Computed values

Crystal, Case, Functional, Remark, Result
OH-terminated monoclinic HfO2(-111) (2.3 terminal and 2.3 bridging OH nm⁻²), "reaction O-H* + HfCl4 → O-HfCl3* + HCl at a full inhibitor layer of butanethiol (bound by BuSH + OH* → C4H9S* + H2O; 3.8 per nm²), surface cell area 1.31 nm²", ωB97M-V//r²SCAN+rVV10, "not checked against measurements; from a constrained structure, not a true saddle; the true top may be higher", "transition-state level, with the zero of energy at the separated reactants 0.43 eV; transition-state energy relative to the adsorbed state 1.68 eV; TS energy on the inhibited surface relative to that on the uninhibited surface, each at its best site 3.02 eV"
clean Ru(0001) surface, "reaction [C3H4F3S]* + Ru(tmm)(CO)3 → [C3H4F3S]Ru(tmm)(CO)2* + CO (Ru(tmm)(CO)3 = tricarbonyl(trimethylenemethane)ruthenium) at a full inhibitor layer of CF3C2H4SH (bound by CF3C2H4SH → C3H4SF3* + ½ H2; 5.7 per nm²), surface cell area 1.57 nm²", rev-vdW-DF2//r²SCAN+rVV10, "not checked against measurements; from a constrained structure, not a true saddle; its electronic state is in doubt", "transition-state level, with the zero of energy at the separated reactants 9.85 eV; transition-state energy relative to the adsorbed state 10.09 eV"
clean W(110) surface, "reaction C6H6N* + NH3 → aniline + NH2* at a full inhibitor layer of aniline (bound by aniline → C6H6N* + ½ H2; 2.7 per nm²), surface cell area 1.48 nm²", r²SCAN+rVV10, this method missed its lab check on layers' densities and losses, "transition-state level, with the zero of energy at the separated reactants 0.31 eV; adsorbed-product state energy with respect to the isolated reactants 0.26 eV; reaction energy from the separated reactants to the separated products 1.60 eV; energy of desorption of the volatile product 1.34 eV"
clean Cu(100) surface, "reaction Ru(tmm)(CO)3 → Ru(tmm)(CO)2* + CO* (Ru(tmm)(CO)3 = tricarbonyl(trimethylenemethane)ruthenium) at a full inhibitor layer of aniline (bound by aniline → C6H6N* + ½ H2; 3.9 per nm²), surface cell area 1.01 nm²", rev-vdW-DF2//r²SCAN+rVV10, "not checked against measurements; a surface atom is drawn up, over an unknown barrier; from a constrained structure, not a true saddle", "transition-state level, with the zero of energy at the separated reactants 1.98 eV; transition-state energy relative to the adsorbed state 2.50 eV; TS energy on the inhibited surface relative to that on the uninhibited surface, each at its best site 2.48 eV"